DFT results

Compound & Space group & Case & Theory & Remark & Result \\
\hline
BeCd4Se2Te3 & Cm & (010) surface, 6.5 Å film & DFT (r2SCAN) & - & VBM depth below vacuum 5.7 eV \\
BiAs$_{2}$Sb$_{3}$Se$_{4}$Te$_{5}$ & - & freestanding sheet & DFT-PBE & doubtful: it includes the strain energy of another functional's geometry & mixing energy relative to isostructural Bi$_{3}$Sb$_{3}$Se$_{4}$Te$_{5}$ and As$_{3}$Sb$_{3}$Se$_{4}$Te$_{5}$ sheets 5.698 meV per atom \\
trigonal AuInTe$_{2}$ & P3m1 & - & DFT-PBEsol & - & unit cell dimension a 4.538 Å; c-axis length 7.342 Å; theoretical density 7.190 g/cm^3; mean NN distance 2.744 Å; separation of the closest pair of atoms 2.660 Å \\
SnSi5 & P2/m & neutral Sn-on-Si antisite (site 2 of 5), 24-atom cell & DFT-PBE & - & mean outward displacement of first-shell atoms from the defect site 0.184 Å; maximum atomic displacement in the host lattice 0.217 Å \\
orthorhombic W$_{2}$Mo$_{3}$ & Fmmm & - & EAM (force field) & - & mean atomic volume 16 A^3/atom \\
rhombohedral TlGaSeTe & R3m & - & r²SCAN+rVV10 & doubtful: the gap is so narrow that the bands may be crossed or inverted & theoretical E$_{g}$ (direct) 0.131 eV \\
rock-salt SrTe & Fm-3m & (110) surface, 4.7 Å film & PET-OMat-S (machine-learned potential) & - & surface formation energy 0.5 J/m^2 \\
trigonal PtS$_{2}$ & P-3m1 & freestanding sheet, layer number N = 1 & hybrid DFT (HSE06) & - & theoretical E$_{g}$ (direct) 2.835 eV \\
hexagonal NbReSi & P-62m & (10-10) face, 17.8 Å thick film & RPBE & - & WF 4.0 eV \\
cubic In$_{4}$Sb$_{3}$P & P-43m & - & revPBE+D3(BJ) & - & mean atomic volume 32 A^3/atom \\
InSe & R3m & - & PET-OMAD-S+D3(BJ) (machine-learned potential) & - & mean atomic volume 27 A^3/atom \\
rhombohedral LiGaSe$_{2}$ & R3m & (11-20) face, 8.1 Å thick film & PET-OMAD-S+D3(BJ) (machine-learned potential) & - & surface formation energy 0.5 J/m^2 \\